Simulation summary

| formula | system | functional | remark | result |
|---|---|---|---|---|
| the reaction Cu(hfac)(cod)* → Cu(cyclo[CH2CH2CHCHCH2CHCHCH])(hfac)* + H* on Al-terminated θ-CuAl2(001) precovered with 1.6 hfac per nm² | 1.83 nm² cell, cod: 1,5-cyclooctadiene, hfac: hexafluoroacetylacetonate | rev-vdW-DF2 | the barrier may be far too high, as the path may not begin at the reactant's lowest pose; the surface itself rearranges; the layer rearranges into a higher form than its reference, and a lower one may exist; the barrier may be too low, as DFT didn't follow the whole path | C-H distance in the transition state (breaking bond) 1.86 Å; magnitude of the transition state's imaginary frequency (rigid slab) 437 cm-1; net Bader charge on the adsorbate in the transition state -2.59 e; zero-point correction to the forward barrier -0.18 eV |
| reaction Ir(CH2CHCHCH2)(Cp)* + O* → Ir(CH2CHCCH2)(Cp)* + OH* on Ir(111) precovered with 7.4 O per nm² | 1.61 nm² cell | rev-vdW-DF2 | the barrier may be too high, as the path starts above the reactants' lowest state; a lower path, on which other bonds change too, may exist | C-H distance in the transition state (breaking bond) 1.38 Å; H-O distance in the transition state (forming bond) 1.45 Å; magnitude of the transition state's imaginary frequency (rigid slab) 911 cm-1; net Bader charge on the adsorbate in the transition state -0.38 e; zero-point correction to the forward barrier -0.19 eV |
| bond scission of adsorbed Rh(CH2CHCHCH2) that gives Rh(CH2CHCHCH)* and H* on rhodium (100) | - | rev-vdW-DF2 | - | C-H distance in the transition state (breaking bond) 1.63 Å; magnitude of the transition state's imaginary frequency (rigid slab) 789 cm-1; net Bader charge on the adsorbate in the transition state -0.16 e; zero-point correction to the forward barrier -0.17 eV |
| C2H5* dissociation to C2H4* and H* on Mo/Si-terminated t-MoSi2(110) | - | rev-vdW-DF2 | - | C-H distance in the transition state (breaking bond) 2.05 Å; magnitude of the transition state's imaginary frequency (rigid slab) 76 cm-1; net Bader charge on the adsorbate in the transition state -0.71 e; zero-point correction to the forward barrier -0.10 eV |